DFT results

[DFT-LDA] HfW2N3 (P21/m): formation energy = -1.19 eV/atom
[HSE06 hybrid DFT] trigonal PbSrTeO₆ (No. 149) (remark: doubtful): hole mass (harmonic mean over directions) = 5.393 m_e